We ran PBEsol on Lu4SiGe3S4 (I-42m) and found that its theoretical band gap is 0.00 eV.
We ran PBEsol on Ge1 Si3 Ti1 W1 (P4mm, No. 99) and found that its theoretical band gap is 0.00 eV.
We ran PBEsol on Pd2InGa (Fm-3m) (on the lattice of Pd2InAl) and found that its theoretical band gap is 0.00 eV.
We ran HSE06@PBE on Mg1 O2 Zn1 (R3m, No. 160) ((0001) plane strained biaxially by +2%, remaining dimensions unchanged) and found that its theoretical band gap is 3.33 eV. Experimentally, Mg0.5Zn0.5O (alloy) has a band gap of 4.5 eV (film).
We ran HSE06 on SrPbHg2O2S2 (P3m1) and found that its theoretical band gap is 2.10 eV.
We ran r2SCAN on Mg2Hg2Se3Te (P3m1) and found that its theoretical band gap is 0.40 eV.
When Be4 Mg3 Se2 Te5 (R3m, No. 160) is calculated with PBEsol, the theoretical band gap is 1.54 eV.
We ran TPSS on Al1 In1 Mo2 O8 (P-3m1, No. 164) ((0001)-plane biaxial strain: -0.5%) and found that its theoretical band gap is 3.34 eV.
We ran HSE06 on Al1 C2 Nb1 Ti2 (P6_3mc, No. 186) and found that its theoretical band gap is 0.00 eV.
We ran HSE06 on half-Heusler ScRhTe ((001)-plane biaxial strain: +0.75%) and found that its theoretical band gap is 0.98 eV.
We ran B3LYP on C5 P4 (R3c, No. 161) (pressure: 1.5 GPa) and found that its theoretical band gap is 3.42 eV.
When Al2 N4 Sc1 Y1 (C2/m, No. 12) ((001) plane strained biaxially by +4.5%, remaining dimensions unchanged) is calculated with HSE06, the theoretical band gap is 2.03 eV.
When Ag2B (Immm) is calculated with PBEsol, the theoretical band gap is 0.00 eV.
When Zn2Cd3S3Te2 (C2) is calculated with r2SCAN, the theoretical band gap is 1.41 eV.
We ran GW (G0W0 from PBE) on bismuth arsenate (I4_1/a, No. 88) and found that its theoretical band gap is 4.22 eV.
We ran GLLB-SC on hafnium disulfide (Pbca, No. 61) and found that its theoretical band gap is 2.39 eV. Measurements on HfS2 (P-3m1) find a band gap of 2.0 eV (indirect).
When Cr1 Nb5 (Cmmm, No. 65) (pressure: 15 GPa) is calculated with HISS, the theoretical band gap is 0.00 eV.
We ran HSE06 on LiTiIrSn (F-43m) and found that its theoretical band gap is 1.74 eV.
When O4 W1 Y1 (Cmmm, No. 65) ((001)-plane biaxial strain: -1%) is calculated with AM05, the theoretical band gap is 0.00 eV.
When Al1 H1 Se1 (P1, No. 1) (in the unit cell of GaSeH) is calculated with GW (G0W0 from HSE06), the theoretical band gap is 3.22 eV.
We ran revM06 on Mn1 O6 Sn1 Sr2 (I4/m, No. 87) and found that its theoretical band gap is 3.69 eV.
We ran DD-r2SCANH on Br3 Cl1 Cs2 Hg1 (Immm, No. 71) ((100) plane strained biaxially by +1%, remaining dimensions unchanged) and found that its theoretical band gap is 3.44 eV.
We ran HSE06 on Ba2 H2 Se1 (P-3m1, No. 164) (pressure: 4 GPa) and found that its theoretical band gap is 2.88 eV.
When Li1 Pb1 Rh1 Ti1 (F-43m, No. 216) (uniaxial strain ε = +0.5% along [001]) is calculated with HSE06, the theoretical band gap is 1.44 eV.
When As1 B5 P3 Sb1 (R3m, No. 160) (shear strain of +1.8% between the [1-100] and [0001] directions) is calculated with PBE0, the theoretical band gap is 1.36 eV.
We ran LDA (VWN) on Nb2 Ta1 W3 (P4/mmm, No. 123) and found that its theoretical band gap is 0.00 eV.
When Cd1 Cu2 S4 Si1 (I-42m, No. 121) is calculated with TASK, the theoretical band gap is 2.02 eV. As measured, Cd1 Cu2 S4 Si1 (orthorhombic, Pmn21) has a band gap of 2.45 eV.
When hexagonal zinc sulfide ((10-10) plane strained biaxially by +2%, remaining dimensions unchanged) is calculated with DD-RSH-CAM, the theoretical band gap is 3.73 eV. Measurements on unstrained ZnS (2H, P63mc) find a band gap of 3.89 eV.
When Hg2 Mg1 S6 Zn3 (P3m1, No. 156) (pressure: 1 GPa) is calculated with r2SCAN+D4, the theoretical band gap is 1.29 eV.
When delta-tungsten mononitride ((10-10)-plane biaxial strain: +1%) is calculated with r2SCAN, the theoretical band gap is 0.00 eV.
We ran DD-RSH-CAM on La2 O6 Sn1 Sr1 (R-3, No. 148) (uniaxial strain ε = -1.5% along [11-20]) and found that its theoretical band gap is 6.70 eV.
We ran HSE06 on Br1 Cl1 K2 (P4/mmm, No. 123) and found that its theoretical band gap is 5.87 eV.